r²SCAN predicts that rhombohedral palladium tantalum molybdenum nitride Pd2Ta5Mo2N6(0001) surface [R3m] has an adsorption energy of whole H2 in r2SCAN of -0.28 eV. r²SCAN gives rhombohedral barium molybdenum oxide BaMo6O12(10-11) surface [R-3] an adsorption energy of whole H2 in r2SCAN of -0.19 eV. r²SCAN gives trigonal bismuth rhenium oxide Bi2Re3O12(0001) surface [P-3m1] an adsorption energy of whole H2 in r2SCAN of -0.06 eV. r²SCAN predicts that monoclinic Y5ZrGe3Se3(10-1) surface [Cm] has an adsorption energy of whole H2 in r2SCAN of -0.33 eV. r²SCAN predicts that tetragonal magnesium palladium silicide MgPd5Si(001) surface [P4/mmm] has an adsorption energy of whole H2 in r2SCAN of -0.44 eV. r²SCAN gives rhombohedral lanthanum yttrium oxide LaY2O4(10-11) surface [R-3m] an adsorption energy of whole H2 in r2SCAN of -0.35 eV. r²SCAN gives tetragonal yttrium nickel silicide YNi6Si6(001) surface [P-4b2] an adsorption energy of whole H2 in r2SCAN of -0.19 eV. r²SCAN predicts that cubic intermetallic MgCu4Sn(111) surface [F-43m] has an adsorption energy of whole H2 in r2SCAN of -0.06 eV. r²SCAN gives orthorhombic strontium tantalum nitride Sr2TaN3(100) surface [Cmc21] an adsorption energy of whole H2 in r2SCAN of -0.12 eV. r²SCAN predicts that tetragonal scandium tantalum carbide ScTaC2(100) surface [I41/amd] has an adsorption energy of whole H2 in r2SCAN of -0.13 eV. r²SCAN predicts that the (110) surface of HfTaN3 [Pnma] has an adsorption energy of whole H2 in r2SCAN of -0.09 eV. r²SCAN predicts that cubic hafnium titanium nitride Hf6TiN8(100) surface [Fm-3m] has an adsorption energy of whole H2 in r2SCAN of -0.18 eV.